Computed values

formula & system & theory & remark & out-of-plane polarization change ΔP$_{z}$ from cubic fluorite to the film-center structure at zero field [μC cm⁻²] & electric displacement field (D) at the film midplane [μC cm⁻²] & mid-film strain along the film normal, referenced to bulk with identical in-plane lattice constants [%] & mean out-of-plane polar cation–anion displacement δ$_{z}$ in the bulk crystal [Å] \\
\hline
a shorted capacitor of polar (Pca21) Hf0.5Zr0.5O2 (111) between Ru(0001) electrodes & 6 cation planes thick, ordered alloy, hcp Ru strained to fit the film, abrupt single-domain model, polarization counted from cubic fluorite, with 1/4 O removed for each outermost cation at its top interface, polarized toward the top interface & r2SCAN+rVV10 & not checked against measurements & 33.2 & 33.4 & 0.0 & 0.17 \\